1. (Mg, W) co-doped layered hexagonal AlN with 12.5% Mg and 4.17% W on the cation sites, layers held flat, no applied stress, one SQS realization with cell contents Al₄₀Mg₆W₂N₄₈: LDA (remark: not checked against measurements) lattice constant a 3.317 Å, lattice constant c 4.154 Å
2. hydroxylated α-Al2O3(0001), with 15.3 bridging OH per nm², F atom (in a molecule with no bond to the surface; bonded to Cl) of intact adsorbed ClF3, coverage 0.73 per nm²: HSE06 ΔSCF on r²SCAN+rVV10 geometries (remark: not checked against measurements; less sure, as electrons probably drifted into a level that the hole pulls down; a charge-transfer final state, so the main line may lie higher) core-level F 1s binding-energy shift (relative to F bonded to Cl in gaseous ClF3, 1.61 Å from its heavy neighbour) -5.13 eV
3. a 3-atom Ru cluster on hydroxylated monoclinic HfO2(-111), with 2.3 terminal OH and 2.3 bridging OH per nm², lowest flat-lying form: r²SCAN+rVV10 shortest Ru-Ru distance within the cluster 2.36 Å, shortest distance to a surface O atom 2.16 Å, net Bader charge on the cluster 0.34 e, net Hirshfeld spin moment on the cluster 6.0 μB, adhesion energy against the free cluster frozen in this shape (positive if bound) 3.95 eV
4. wurtzite aluminum nitride (space group P6₃mc, #186), Zr–C complex (Zr_Al–C_N), global-minimum configuration found for each charge state: HSE06 (remark: not checked against measurements) relaxation volume (charge -1, Fermi level at the valence band top) 13.2 Å³, relaxation volume (charge -1, Fermi level at the conduction band bottom) 6.2 Å³, slope of the formation energy with tensile biaxial strain in the (001) plane (charge -1, Fermi level at the valence band top) -482 meV/%, slope of the formation energy with tensile strain under uniaxial stress along [100] (charge -1, Fermi level at the valence band top, minimum over orientations) -196 meV/%, slope of the formation energy with tensile strain under uniaxial stress along [100] (charge -1, Fermi level at the valence band top, maximum over orientations) -158 meV/%
5. a-InZnO (In:Zn = 1:2), Zn atom (bonded to 4 O; 3.47 Å from the defect) at an O vacancy with two H 4.3 Å away (charge 0; as two H on metals; the missing O was bonded to 4 In; the metals nearest to the vacant site are In at 2.2 Å, In at 2.7 Å, In at 2.7 Å, In at 2.9 Å and Zn at 3.0 Å): LAK on r²SCAN geometries (remark: such values missed their lab check; a learned potential made the glass; includes a lasting rearrangement of the glass) quadrupole coupling C_Q of ⁶⁷Zn 24.9 MHz
6. α-cristobalite SiO₂(101) with single silanols (one OH per surface Si) at 4.9 per nm², reaction O-SiH2I* + OH → O-SiH2(OH)* + I (ligand's substitution by a radical; following O-H* + SiH2I2 → O-SiH2I* + HI; the grafted Si is bonded to one O of the surface), surface cell area 1.63 nm²: rev-vdW-DF2//r²SCAN+rVV10 (remark: not checked against measurements; the products apart lie too high, without the free I atom's spin-orbit coupling) reaction energy (from the separated reactants to the separated products) -2.18 eV, desorption energy of the gaseous product 0.23 eV
7. c-Si (Fd-3m) at a substitutional Cd doping level of 7.7×10²⁰ cm⁻³ (atomic fraction 1.56%), without spin-orbit coupling, periodic arrangement of neutral dopant atoms, undoped bulk r2SCAN cell dimensions: TASK on r²SCAN geometries (remark: not checked against measurements; its carriers are neither clearly free nor bound) shift of the conduction band edge on doping (aligned at the host's cores) 0.079 eV, spectral weight kept by the conduction band edge 96 %, share of the conduction band edge on Cd 1.4 %, spin splitting of the conduction band edge (minority minus majority) 0.018 eV
8. gaseous GeCl4(py), name: tetrachloro(pyridine)germanium: binary-encounter-Bethe (BEB) theory on G0W0 levels//ωB97X-D3(BJ) (remark: not checked against measurements) electron energy at the peak of the ionization cross section 70 eV
9. Ge(111) with a monolayer of H (one on each outermost Ge atom), etch step (*Ge)SiHF2 → *GeF + SiHF(g) (SiHF leaving), 1.25 nm² supercell: HSE06-D3(BJ)//r²SCAN+rVV10 with a CCSD(T) cluster correction (remark: r2SCAN+rVV10 missed its lab check on desorption) reaction energy (to the separated products) 3.61 eV
10. a-InGaZnO (In:Ga:Zn = 2:3:1), Ga atom (neighbours O at 1.80, 1.89 and 1.92 Å; H at 1.59 and 2.01 Å; nearest metal Ga at 2.91 Å; 1.59 Å from the defect) at an O vacancy holding two H (charge 0; as two H on metals; the missing O was bonded to 2 In and 1 Ga; nearest metals Ga at 1.8 Å, In at 2.1 Å, In at 2.5 Å, Ga at 3.0 Å and Zn at 3.0 Å): LAK on r²SCAN geometries (remark: such values missed their lab check; a learned potential made the glass) quadrupole coupling C_Q of ⁷¹Ga 16.5 MHz, field-gradient asymmetry η 0.72
11. bare Ru(0001), band of the in-plane vibration of H bonded to three Ru (the lower in wavenumber of 2 such; 2 modes per cell) at the reacting site after the step SiH2* → SiH* + H* (earlier: SiH4 dissociates at its bond to H, then the fragment gives H to the face), 1.0 nm² cell: rev-vdW-DF2 (remark: such values missed their lab check in r2SCAN+rVV10; one H had left the Si atom beforehand, which the equation doesn't show; the product may have lower forms) harmonic wavenumber (intensity-weighted mean) 716 cm-1
12. a Ga dangling bond (backed by three N) with Zn in place of the Ga near the interface of Si3N4 on the polar faces of GaN, 0.6 Å into the GaN from interface 1, the Ga face, (0001), of GaN against Si3N4: HISS (remark: one site in one model; a hybrid's energy for a metal is a doubtful reference; not checked against measurements) passivation reaction energy (negative if exothermic) exchanging atoms with hcp Zn and α-Ga (Fermi level at mid-gap of GaN) 0.45 eV
13. Ti on Ga's site near the interface of amorphous Al2O3 on β-Ga2O3(-201), depth 2.3 Å in β-Ga₂O₃ (from interface 1): TASK (remark: one site in one model; shallow levels aren't counted) stable charge with the Fermi level at the VBM of β-Ga2O3 1 e, stable charge with the Fermi level at the CBM of β-Ga2O3 0.00 e
14. free-standing (101) slab of tetragonal (P42/nmc) Hf₀.₅Zr₀.₅O₂ with 6 cation layers, 3.6 × 3.6 × 5.2 Å indexing cell, Hf,Zr alternating planes, bare, 1 Be_Hf with 1 V_O per 45 Å² cell, surface-cation-layer dopants: r²SCAN+rVV10 (remark: not checked against measurements; the doped film is only metastable) mean effective coordination number of Be 3.0, mean bond length of Be 1.565 Å, mean Bader charge of Be 1.73 e, shortest distance from Be to O vacancy 3.34 Å, mean change in the bond vectors far from the dopants 0.01 Å
15. H_i at the Si₃N₄/Al₀.₂₅Ga₀.₇₅N interface for both polarities of Al₀.₂₅Ga₀.₇₅N, 2.0 Å into the amorphous Si3N4 from interface 2, the N face, (000-1), of Al0.25Ga0.75N against Si3N4, bonded to 1 N at charge +1, bonded to 1 N at charge -1: r²SCAN (remark: one site in one model; one charge is only metastable; the defect moves or rebonds away from this site; the H stays a proton, with its electrons on the stack's own atoms; the same calculation in HSE06 missed its lab check) transition level above valence band of Al0.25Ga0.75N (+1/0) 2.99 eV
16. β-gallium oxide (space group C2/m, #12), Si–Mg complex (Si_Ga–Mg_Ga), charge +1, spin 1/2, on the Ga site with 4 O at a mean 1.84 Å and the Ga site with 6 O at a mean 2.00 Å, about C1 symmetry, nucleus: Ga with 4 O at 1.81 to 1.92 Å, 1.92 Å from the atom with the most spin: PBEsol on HSE06 geometries quadrupole coupling eQVzz/h of ⁶⁹Ga 27.2 MHz, net spin on the atom (in its Voronoi cell) -0.004 electrons
17. Al4Sb3As (space group P-43m), interstitial Si, an ordered alloy, with the pure elements as reservoirs: r²SCAN+rVV10 with HSE06 band edges (remark: a lower state may be missing; not checked against measurements) formation energy with Fermi level in mid gap 2.55 eV, most stable charge with Fermi level in mid gap 2 e
18. amorphous SiOCN with 11% H (modelled as Si40O40N18C10H14), reaction Si-N + H2S → Si-SH + H-N of one molecule with one Si-N bond, at one 1.72 Å bond picked for a low transition state, with the attacked Si bonded to 1 O and 3 N, and the leaving N to 1 H and 2 Si at angles of 116° and 116° to the bond, before the molecule comes: r²SCAN+rVV10 (remark: the glass is a bond-switching model) Bader charge of the attacked Si 3.14 e, Bader charge of the leaving N -2.00 e
19. rhombohedral perovskite lanthanum aluminate, Zn interstitial, at the lowest point of the migration energy curve: PBEsol (remark: rough, as the host's stress is far from linear; not checked against measurements) lowest principal value of the elastic dipole (positive if it expands the crystal) (charge +2, Fermi level at the valence band top) 14.2 eV, middle principal value of the elastic dipole (positive if it expands the crystal) (charge +2, Fermi level at the valence band top) 18.2 eV, highest principal value of the elastic dipole (positive if it expands the crystal) (charge +2, Fermi level at the valence band top) 33.3 eV
20. reaction Rh(cod)(Cp)* → Rh(cod)* + (Cp)* on Rh(100), cod: 1,5-cyclooctadiene: rev-vdW-DF2 (remark: this method missed its lab check; the path may rise further; only an estimate, as no saddle converged) activation barrier from the adsorbed reactant 0.70 eV, energy of the transition state relative to the gas-phase reactant -1.28 eV
21. ordered In₀.₇₅Al₀.₂₅As (space group P4̄3m, #215), Sr-for-Al substitution, ordered alloy: HSE06 (remark: not checked against measurements) emission width at 300 K (electron capture at charge 0) 0.21 eV
22. an O vacancy with added N near the interface of amorphous ZrO2 on amorphous Al2O3, 0.1 Å into the amorphous Al2O3 from interface 1: HSE06 (remark: one site in one model; a metastable level; the defect moves or rebonds away from this site; includes a wider rearrangement of the stack; an unsure charge correction; its depth differs with its charge; this method missed its lab check) transition level above valence band of amorphous ZrO2 (+5/+4) 2.10 eV, transition level above valence band of amorphous ZrO2 (+4/+3) 2.11 eV
23. acetic acid adsorbed on zinc-blende ZnS(110), with one H2S for each top Zn, a third of them split into SH and H, molecularly adsorbed at 0.82 per nm²: rev-vdW-DF2//r²SCAN+rVV10 (remark: not checked against measurements) adsorption energy (negative if bound) -0.62 eV
24. a-InZnO (In:Zn = 1:1), Zn atom (bonded to 4 O; 3.46 Å from the defect) at interstitial H (charge -1; as H on metal; nearest metals Zn at 1.7 Å, Zn at 1.7 Å, Zn at 2.1 Å, In at 3.4 Å and Zn at 3.5 Å): LAK on r²SCAN geometries (remark: such values missed their lab check; a learned potential made the glass; usually not the lowest form at this charge; includes a lasting rearrangement of the glass) quadrupole coupling C_Q of ⁶⁷Zn 26.9 MHz